Simulation summary

Formula	Space group	System	Functional	Remark	Mean electron effective mass [m_e]
C$_6$Cl$_4$O$_2$	P2$_1$/c, monoclinic	+1.5% biaxial strain in the (001) plane, other dimensions held	GAM	doubtful	5.38